First-principles data

* Au2Ag (space group P-3m1, trigonal), (11-20) face, 5.8-Å-thick slab: PBEsol work function Φ 4.82 eV